DFT results

Compound, Symmetry, System, Functional, Electronic DOS in a window of about ±0.4 eV centered on the Fermi energy [states/eV per atom]
Y2Pt9Ag, "P4/mmm, no. 123", "Pt_{Y}⁰ defect, 24 atoms per supercell", BEEF-vdW, 0.928
MoSi3C4, "Pmm2, no. 25", -, GGA-PBEsol, 0.314
K2OsBr6, Fm-3m, "S substituting for Br, 16.7% S", GGA-PBEsol, 0.532
TaMo3Se4S2Te2, "Cm, no. 8", -, rev-vdW-DF2, 0.345